Computed values

| Formula | Symmetry | Theory | Calculated band gap [eV] |
|---|---|---|---|
| Sc2O2S | P63/mmc | GW (G₀W₀@r2SCAN) | 3.9 |